DFT results

triclinic hafnium zirconate (No. 2), Na interstitial defect, alloy with an ordered atomic arrangement by DFT-HSE06 (remark: this charge state isn't settled) → distance from the Na atom to its nearest neighbour, O (charge -1) 2.07 Å
rhombohedral lead zirconate titanate 50/50 (No. 160), Na substituting for Zr by DD-RSH-CAM (remark: this charge state isn't settled) → distance from the Na atom to its nearest neighbour, O (charge -3) 2.17 Å, displacement of the Na atom from the lattice site (charge -3) 0.16 Å
anatase (titanium(IV) oxide), Na substituting for Ti by DFT-r2SCAN (remark: this charge state isn't settled) → distance from the Na atom to its nearest neighbour, O (charge 0) 2.02 Å, displacement of the Na atom from the lattice site (charge 0) 0.14 Å
bixbyite dysprosium sesquioxide, Na interstitial defect by DFT-HSE06 (remark: this charge state isn't settled) → distance from the Na atom to its nearest neighbour, O (charge +1) 2.30 Å, distance from the Na atom to its nearest neighbour, O (charge -1) 2.29 Å
cuprite red copper oxide, Na interstitial defect by DD-RSH-CAM (remark: this charge state isn't settled) → distance from the Na atom to its nearest neighbour, O (charge +1) 2.28 Å, distance from the Na atom to its nearest neighbour, O (charge 0) 2.22 Å
β-Ga2O3 (C2/m), interstitial Na by DFT-r2SCAN → distance from the Na atom to its nearest neighbour, O (charge +1) 1.97 Å
yttrium aluminum garnet (Y3Al5O12), Na interstitial defect by DFT-HSE06 (remark: this charge state isn't settled) → distance from the Na atom to its nearest neighbour, O (charge -1) 2.10 Å
ferroelectric LiNbO3 (R3c), interstitial Na by DFT-r2SCAN (remark: this charge state isn't settled) → distance from the Na atom to its nearest neighbour, O (charge 0) 2.14 Å
ferroelectric orthorhombic zirconium(IV) oxide, Na interstitial defect by DFT-r2SCAN → distance from the Na atom to its nearest neighbour, O (charge 0) 2.02 Å
Si2ON2 (Cmc21), Na on Si's site by DFT-r2SCAN (remark: this charge state isn't settled) → distance from the Na atom to its nearest neighbour, O (charge -3) 2.00 Å, displacement of the Na atom from the lattice site (charge -3) 0.33 Å
A-lanthanum sesquioxide, Na substituting for La by DFT-HSE06 (remark: this charge state isn't settled) → distance from the Na atom to its nearest neighbour, O (charge +1) 2.21 Å, displacement of the Na atom from the lattice site (charge +1) 0.53 Å, distance from the Na atom to its nearest neighbour, O (charge 0) 2.25 Å, displacement of the Na atom from the lattice site (charge 0) 0.36 Å, distance from the Na atom to its nearest neighbour, O (charge -2) 2.33 Å, displacement of the Na atom from the lattice site (charge -2) 0.16 Å
tetragonal hafnium(IV) silicate (No. 141), Na interstitial defect by DFT-HSE06 (remark: this charge state isn't settled) → distance from the Na atom to its nearest neighbour, O (charge -1) 1.99 Å
monoclinic HfO2 (P21/c), interstitial Na by DFT-r2SCAN (remark: this charge state isn't settled) → distance from the Na atom to its nearest neighbour, O (charge 0) 2.05 Å
zincite (zinc monoxide), Na substituting for Zn by DD-RSH-CAM → distance from the Na atom to its nearest neighbour, O (charge +1) 2.10 Å, displacement of the Na atom from the lattice site (charge +1) 0.49 Å, distance from the Na atom to its nearest neighbour, O (charge 0) 2.13 Å, displacement of the Na atom from the lattice site (charge 0) 0.03 Å, distance from the Na atom to its nearest neighbour, O (charge -1) 2.16 Å, displacement of the Na atom from the lattice site (charge -1) 0.01 Å
rhombohedral lanthanum aluminium oxide, Na interstitial defect by DFT-r2SCAN → distance from the Na atom to its nearest neighbour, O (charge +1) 2.03 Å